One impact of a neutral 25 eV Xe atom on bare Si(100), with buckled dimers (p(2×2)) (incident along the normal, aimed at a point 0.1 Å from the highest Si atom, on a line that passes 0.10 Å from Si at the top and 1.82 Å from Si 1.4 Å below the top, slab at 0 K, at the moment of the greatest force on the projectile) was studied in r2SCAN molecular dynamics (remark: one trajectory, not a mean), where its force on the incident particle equals 12.6 eV/Å, its projectile–nearest Si distance equals 2.06 Å and its E_kin of the projectile equals 16.07 eV.
The As_Si–C_O center in low quartz (SiO2) (in its lowest form at each charge) was studied in DD-r2SCAN (remark: not checked against measurements), where its minimum principal component of the elastic dipole tensor, charge state -1, Fermi level at the valence band maximum (positive for expansion) equals -3.0 eV, its elastic dipole P_mid (intermediate eigenvalue, positive for outward expansion of the crystal), charge -1, E_F = VBM equals 6.9 eV and its maximum principal elastic dipole, charge -1, E_F − E_VBM = 0 (positive for expansion) equals 18.4 eV.